First-principles data

Calculations on Pt4CoNi (P4/nmm) (2 + 2 superlattice) with DFT (r2SCAN) yield a net spin moment of 0.74 Bohr magnetons per atom. Calculations on Ba<sub>2</sub>FeRuO<sub>6</sub> (Fm-3m, cubic) with DFT-PBEsol yield a net spin moment of 0.63 Bohr magnetons per atom. Calculations on Mn<sub>2</sub>Fe<sub>4</sub>SnSi (P4/nmm, tetragonal) (2 + 2 superlattice) with rMS-RPBEl yield a net spin moment of 0.80 Bohr magnetons per atom. With DFT (r2SCAN), we obtain for Zr<sub>2</sub>Mn<sub>2</sub>Zn<sub>6</sub>CuHg (R3m, rhombohedral) (1 + 1 superlattice) a net spin moment of 0.27 Bohr magnetons per atom. With DFT-PBEsol, we obtain for CrHfTaC<sub>3</sub> (Imm2, orthorhombic) a net spin moment of 0.32 Bohr magnetons per atom. Calculations on Co4Ni4N (Pmm2) (2 + 2 superlattice) with DFT-PBEsol yield a net spin moment of 0.81 Bohr magnetons per atom. With SCAN+rVV10, we obtain for CrRu3Zn2 (P4/mmm) a net spin moment of 0.36 Bohr magnetons per atom. Calculations on Na<sub>2</sub>TiAlTe<sub>4</sub> (P-3m1, trigonal) (2 + 2 superlattice) with DFT (LDA) yield a net spin moment of 0.10 Bohr magnetons per atom. Calculations on TaFe<sub>2</sub>Ni<sub>2</sub>Zn (Imm2, orthorhombic) (1 + 1 superlattice) with DFT (LDA) yield a net spin moment of 0.00 Bohr magnetons per atom. With optPBE-vdW, we obtain for MnFeCo<sub>2</sub>Si<sub>2</sub> (Pmc2<sub>1</sub>, orthorhombic) (1 + 1 superlattice) a net spin moment of 0.88 Bohr magnetons per atom. With DD-r²SCANH, we obtain for Rb2MnBr4 (I4/mmm) (remark: not the ground state) a net spin moment of 0.71 Bohr magnetons per atom. Calculations on Co<sub>2</sub>Cu (I4/mmm, tetragonal) with DFT (r2SCAN) yield a net spin moment of 1.16 Bohr magnetons per atom. With DFT-PBEsol, we obtain for Mg<sub>2</sub>LaSmCu<sub>4</sub> (P-6m2, hexagonal) (1 + 1 superlattice) a net spin moment of 0.76 Bohr magnetons per atom. Calculations on a sheet of NpO2F2 (two layers, parallel, O over F) with r²SCAN+rVV10 yield a net spin moment of 0.20 Bohr magnetons per atom. Calculations on ZrTiMn4 (F-43m) with DFT-PBEsol yield a net spin moment of 0.40 Bohr magnetons per atom. Calculations on SmBiO<sub>2</sub>Br<sub>2</sub> (P4mm, tetragonal) (1 + 1 superlattice) with OFR2 yield a net spin moment of 0.83 Bohr magnetons per atom.